Crystal & Space group & Case & Theory & Static relative permittivity & measured \\
\hline
ordered BeS0.2Se0.8 & R3m & - & DFT-PBEsol & 7.7 & - \\
zinc blende MgTe & - & -1% uniaxial strain parallel to [001] & DFT (r2SCAN) & 7.3 & unstrained MgTe (β, wurtzite, P63mc): static permittivity = 6.1 \\